Computed values

compound  space group  case  theory  remark  result
BaCF  C2/m  As substituting for C, 1 in 8  r2SCAN  -  total magnetization of the cell 1 μB; largest local magnetic moment (spin contribution) 0.277 μB
NaSr2RuO6  P21/c, #14  neutral ruthenium vacancy (V_{Ru}), supercell of 40 atoms  MS-PBEl  -  total magnetization of the cell 4 μB; largest local magnetic moment (spin contribution) 0.691 μB
Ba2UNiO6  Fm-3m, #225  chlorine dopant on an oxygen site (Cl_{O}), 1 out of 18  PBEsol+U  -  total magnetization of the cell 7 μB; largest local magnetic moment (spin contribution) 1.453 μB
rocksalt SnSe  Fm-3m, #225  cobalt dopant on a tin site (Co_{Sn}), 1 out of 16  r2SCAN  -  total magnetization of the cell 3 μB; largest local magnetic moment (spin contribution) 2.402 μB
scheelite HfGeO4  -  rhenium dopant on a hafnium site (Re_{Hf}), 1 out of 10  PBEsol  -  total magnetization of the cell 1 μB; largest local magnetic moment (spin contribution) 0.598 μB
kyanite (Al2SiO5)  -  lithium dopant on a silicon site (Li_{Si}) (site 2 of 2), 1 out of 8  optB88-vdW  -  total magnetization of the cell 3 μB; largest local magnetic moment (spin contribution) 0.694 μB
Sr6HfO8  Fm-3m, #225  bromine dopant on an oxygen site (Br_{O}) (6-fold site), 12.5% Br-doped  LDA  doubtful: the moment doesn't fit the electron count, so bands are partly filled on this k-mesh  total magnetization of the cell 0.759 μB; largest local magnetic moment (spin contribution) 0.014 μB
Rb2MnCl4  I4/mmm, #139  bromine dopant on a chlorine site (Br_{Cl}) (next to 1 Mn), 1 out of 16  PBEsol  -  total magnetization of the cell 0.000 μB; largest local magnetic moment (spin contribution) 4.329 μB
ScAlTa2O8  P2/m, #10  mercury dopant on an aluminum site (Hg_{Al}), 1 out of 4  r2SCAN+D3(BJ)-ATM  -  total magnetization of the cell 1 μB; largest local magnetic moment (spin contribution) 0.223 μB
LiBC4N4  P-43m  Ge substituting for B, 1 in 4  mTASK  -  total magnetization of the cell 1 μB; largest local magnetic moment (spin contribution) 0.132 μB
Fr2PdBr6  Fm-3m  neutral Br vacancy, 36-atom cell  PBEsol  -  total magnetization of the cell 1 μB; largest local magnetic moment (spin contribution) 0.379 μB
Rb2MnF5  P4/mmm, #123  nickel dopant on a manganese site (Ni_{Mn}), 1 out of 4  r2SCAN  doubtful: the moment doesn't fit the electron count, so bands are partly filled on this k-mesh  total magnetization of the cell 2.366 μB; largest local magnetic moment (spin contribution) 3.375 μB
Al6BAs7  R3m, #160  silicon dopant on a boron site (Si_{B}), 1 out of 4  r2SCAN  doubtful: the moment doesn't fit the electron count, so bands are partly filled on this k-mesh  total magnetization of the cell 0.556 μB; largest local magnetic moment (spin contribution) 0.106 μB
NaLiSn2Br6  R3  Al substituting for Sn (site 1 of 2), 1 in 6  r2SCAN  -  total magnetization of the cell 1 μB; largest local magnetic moment (spin contribution) 0.359 μB
Ba2MgIrO6  Fm-3m, #225  strontium dopant on a magnesium site (Sr_{Mg}), 1 out of 4  r2SCAN  not the ground state; doubtful: the cells may be in different spin or electronic states, so their differences needn't come from the stated change  total magnetization of the cell 8.68 μB
Hf4CrN3  P63/mmc  Ti substituting for Hf (3-fold site), 4.17% Ti  HSE06  -  total magnetization of the cell 9.188 μB; largest local magnetic moment (spin contribution) 3.441 μB
Sr2Bi2O5  P21/c  neutral Bi vacancy, 36-atom cell  PBEsol  -  total magnetization of the cell 1 μB; largest local magnetic moment (spin contribution) 0.692 μB
zincblende MgSe  -  chromium dopant on a magnesium site (Cr_{Mg}), 1 out of 27  r2SCAN+rVV10  -  total magnetization of the cell 4 μB; largest local magnetic moment (spin contribution) 3.667 μB
RbKFe2Se4  C2, #5  phosphorus dopant on a selenium site (P_{Se}) (5-fold site), 1 out of 16  PBEsol  -  total magnetization of the cell 1 μB; largest local magnetic moment (spin contribution) 2.718 μB
SrAgVO4  P21/m, #11  zinc dopant on a silver site (Zn_{Ag}), 1 out of 4  PBEsol  doubtful  total magnetization of the cell 0.256 μB; largest local magnetic moment (spin contribution) 0.046 μB
Mn2GeI6  P-31m  neutral Mn vacancy, 27-atom cell  r2SCAN  not the ground state  total magnetization of the cell 23 μB; largest local magnetic moment (spin contribution) 4.603 μB
Ga7AlTe4Se4  P3m1, #156  neutral selenium antisite on the gallium site (Se_{Ga}) (site 6 of 7), supercell of 48 atoms  rVV10  doubtful: the moment doesn't fit the electron count, so bands are partly filled on this k-mesh  total magnetization of the cell 0.881 μB; largest local magnetic moment (spin contribution) 0.189 μB
Cd3ZnSSe3  P3m1  As substituting for Se (site 2 of 3), 1 in 12  PBEsol  doubtful: the moment doesn't fit the electron count, so bands are partly filled on this k-mesh  total magnetization of the cell 0.556 μB; largest local magnetic moment (spin contribution) 0.159 μB
MgCN2  R-3m  Ga substituting for Mg, 6.25% Ga  PBEsol  -  total magnetization of the cell 1 μB; largest local magnetic moment (spin contribution) 0.241 μB
Al5PAs2Sb2  R3m  neutral Cu interstitial, 40-atom cell  revM06  doubtful  total magnetization of the cell 0.500 μB; largest local magnetic moment (spin contribution) 0.059 μB
RaMnTeO6  P312, #149  neutral oxygen vacancy (V_{O}), supercell of 27 atoms  r2SCAN  -  total magnetization of the cell 9 μB
Mg2CdHgTe4  I-4  Sb substituting for Te, 1 in 16  r2SCAN+D3(BJ)  doubtful  total magnetization of the cell 0.999 μB; largest local magnetic moment (spin contribution) 0.270 μB
Cd3STe2  P3m1  Ag substituting for Cd (next to 1 S and 3 Te), 8.33% Ag  OFR2  doubtful: the moment doesn't fit the electron count, so bands are partly filled on this k-mesh  total magnetization of the cell 0.555 μB; largest local magnetic moment (spin contribution) 0.069 μB
FrLiPo  P4/nmm, #129  platinum dopant on a lithium site (Pt_{Li}), 1 out of 8  r2SCAN+rVV10  -  total magnetization of the cell 1 μB; largest local magnetic moment (spin contribution) 0.465 μB
orthorhombic perovskite ScAlO3  -  erbium dopant on a scandium site (Er_{Sc}), 1 out of 8  PBEsol  -  total magnetization of the cell 3 μB; largest local magnetic moment (spin contribution) 2.868 μB
SrPt5  P6/mmm, #191  cobalt dopant on a platinum site (Co_{Pt}) (6-fold site), 1 out of 30  r2SCAN+rVV10  doubtful  total magnetization of the cell 2.054 μB
Rb2TeN2  C2/c, #15  neutral tellurium vacancy (V_{Te}), supercell of 30 atoms  PBEsol  doubtful: the cell isn't fully relaxed  total magnetization of the cell 0.030 μB; largest local magnetic moment (spin contribution) 0.040 μB